{"formula": "Sc5Au", "sg": "C2/m, monoclinic", "xc": "r2SCAN", "lowest zone-centre optic mode frequency (negative when imaginary) [1/cm]": 65.89}
{"formula": "Zn3Se2Te", "sg": "I-4m2, tetragonal", "xc": "Stillinger-Weber (force field)", "lowest zone-centre optic mode frequency (negative when imaginary) [1/cm]": 85.89}
{"formula": "KVOBr3Cl", "sg": "P1, triclinic", "case": "+1.5% (001) biaxial strain, out-of-plane dimension fixed", "xc": "r2SCAN", "lowest zone-centre optic mode frequency (negative when imaginary) [1/cm]": 48.31}
{"formula": "ZrRh2Cu", "sg": "P4/mmm, tetragonal", "xc": "HSE06", "lowest zone-centre optic mode frequency (negative when imaginary) [1/cm]": 138.0}
{"formula": "Rb2ZrClI3Br2", "sg": "Cm, monoclinic", "case": "uniaxial strain ε = +3% along [001]", "xc": "r2SCAN", "lowest zone-centre optic mode frequency (negative when imaginary) [1/cm]": 16.64, "average high-frequency dielectric constant": 3.411, "orientationally averaged refractive index in the long-wavelength limit": 1.847}
{"formula": "PdCuMg2", "sg": "P4/mmm, tetragonal", "xc": "r2SCAN", "lowest zone-centre optic mode frequency (negative when imaginary) [1/cm]": 52.80}
{"formula": "Ta2FeCoNi4", "sg": "Cmmm, orthorhombic", "xc": "PBEsol", "lowest zone-centre optic mode frequency (negative when imaginary) [1/cm]": 90.62}
{"formula": "CsLi2BiBr6", "sg": "R-3, rhombohedral", "case": "ε_biax = -0.5% in the (10-10) plane", "xc": "r2SCAN", "lowest zone-centre optic mode frequency (negative when imaginary) [1/cm]": 30.73, "average high-frequency dielectric constant": 3.045, "orientationally averaged refractive index in the long-wavelength limit": 1.745}
{"formula": "YZrIr2Al", "sg": "I-4m2, tetragonal", "case": "uniaxial strain ε = -1.2% along [001]", "xc": "PBEsol", "lowest zone-centre optic mode frequency (negative when imaginary) [1/cm]": 87.36}
{"formula": "chalcopyrite CdSnP2", "sg": "I-42d, tetragonal", "case": "+4.5% [001]/[100] shear strain", "xc": "MACE-MPA-0 (machine-learned potential)", "lowest zone-centre optic mode frequency (negative when imaginary) [1/cm]": 51.75}
{"formula": "GeSi5N8", "sg": "F-43m, cubic", "case": "uniaxial strain ε = -1.6% along [111]", "xc": "r2SCAN", "lowest zone-centre optic mode frequency (negative when imaginary) [1/cm]": 296.1, "mean κ_lat (T = 300 K) [W m⁻¹ K⁻¹]": 90.32, "basal-plane (⊥ c) lattice thermal conductivity at T = 300 K [W m⁻¹ K⁻¹]": 89.06, "lattice thermal conductivity κ_L along c at 300 K [W m⁻¹ K⁻¹]": 92.84, "average lattice thermal conductivity of the isotopically pure crystal at 300 K [W m⁻¹ K⁻¹]": 96.74}
{"formula": "AlNbO4", "sg": "P2/c, monoclinic", "xc": "r2SCAN", "lowest zone-centre optic mode frequency (negative when imaginary) [1/cm]": 155.8, "average high-frequency dielectric constant": 4.634, "orientationally averaged refractive index in the long-wavelength limit": 2.153}
{"formula": "SnGeO4", "sg": "Pmmm", "xc": "HISS", "lowest zone-centre optic mode frequency (negative when imaginary) [1/cm]": 94.76}
{"formula": "8H-ZnS", "case": "-3.6% (10-10) biaxial strain, out-of-plane dimension fixed", "xc": "HSE06", "lowest zone-centre optic mode frequency (negative when imaginary) [1/cm]": 31.27}
{"formula": "NiInSn", "sg": "Ima2, orthorhombic", "case": "in the AgInSn lattice", "xc": "r2SCAN", "lowest zone-centre optic mode frequency (negative when imaginary) [1/cm]": 28.31}
{"formula": "Mg2Hg2SSe3", "sg": "P3m1, trigonal", "case": "ε_biax = -2% in the (10-10) plane", "xc": "r2SCAN", "lowest zone-centre optic mode frequency (negative when imaginary) [1/cm]": 15.27}
{"formula": "ZnSc2SnN4", "sg": "I-4, tetragonal", "xc": "PBEsol", "lowest zone-centre optic mode frequency (negative when imaginary) [1/cm]": 151.6, "average high-frequency dielectric constant": 6.799, "orientationally averaged refractive index in the long-wavelength limit": 2.607, "signed birefringence (n_ε − n_ω)": 0.003}
{"formula": "Cd2SeTe", "sg": "I-42d, tetragonal", "xc": "r2SCAN", "lowest zone-centre optic mode frequency (negative when imaginary) [1/cm]": 38.50}
{"formula": "Sc2ZrPdPt2", "sg": "C2/c, monoclinic", "case": "ε_biax = +1% in the (001) plane", "xc": "r2SCAN", "lowest zone-centre optic mode frequency (negative when imaginary) [1/cm]": -53.70}
{"formula": "Y2Ir2Cu", "sg": "Immm, orthorhombic", "case": "uniaxial strain ε = -3% along [010]", "xc": "r2SCAN", "lowest zone-centre optic mode frequency (negative when imaginary) [1/cm]": 85.79}
{"formula": "NaLiAu2Pb2Te4", "sg": "P2, monoclinic", "case": "uniaxial strain ε = -1% along [100]", "xc": "PET-OMat-S (machine-learned potential)", "lowest zone-centre optic mode frequency (negative when imaginary) [1/cm]": 24.07}
{"formula": "MgCdZnS3", "sg": "Imm2, orthorhombic", "xc": "PET-MAD-S 1.6 (machine-learned potential)", "lowest zone-centre optic mode frequency (negative when imaginary) [1/cm]": 59.90, "mean κ_lat (T = 300 K) [W m⁻¹ K⁻¹]": 10.33, "average lattice thermal conductivity of the isotopically pure crystal at 300 K [W m⁻¹ K⁻¹]": 10.72}
{"formula": "La6SbPSe4", "sg": "C2/m", "case": "on the lattice of La6AsPSe4", "xc": "PBEsol", "lowest zone-centre optic mode frequency (negative when imaginary) [1/cm]": 79.50}
{"formula": "Na2Ag2TiS4", "sg": "C222, orthorhombic", "xc": "HSE12s+SOC", "lowest zone-centre optic mode frequency (negative when imaginary) [1/cm]": -58.63}
{"formula": "Na2PbSnCl6", "sg": "R3, rhombohedral", "xc": "B3LYP+SOC", "lowest zone-centre optic mode frequency (negative when imaginary) [1/cm]": 47.08}
{"formula": "In3AlAsSb3", "sg": "R3m, rhombohedral", "xc": "r2SCAN", "lowest zone-centre optic mode frequency (negative when imaginary) [1/cm]": 30.72}
{"formula": "ZnNi2Sb", "sg": "Fm-3m, cubic", "xc": "PBEsol", "lowest zone-centre optic mode frequency (negative when imaginary) [1/cm]": 120.9}
{"formula": "Ta4WMoAg2", "sg": "Amm2, orthorhombic", "xc": "PBEsol", "lowest zone-centre optic mode frequency (negative when imaginary) [1/cm]": 69.50, "total EPC strength λ": 0.654, "electron mean free path at 300 K [nm]": 3.062}
{"formula": "V4CoAg", "sg": "P4/mmm, tetragonal", "xc": "r2SCAN", "lowest zone-centre optic mode frequency (negative when imaginary) [1/cm]": 61.43}
{"formula": "ScAuS2", "sg": "R-3m", "xc": "PBEsol", "lowest zone-centre optic mode frequency (negative when imaginary) [1/cm]": 72.31}
{"formula": "Y2ScInN4", "sg": "P4/mmm, tetragonal", "xc": "optB86b-vdW", "lowest zone-centre optic mode frequency (negative when imaginary) [1/cm]": -144.7}
{"formula": "TiS", "sg": "P6_3/mmc, hexagonal", "case": "ε_biax = -1.6% in the (10-10) plane", "xc": "HISS", "lowest zone-centre optic mode frequency (negative when imaginary) [1/cm]": 269.8}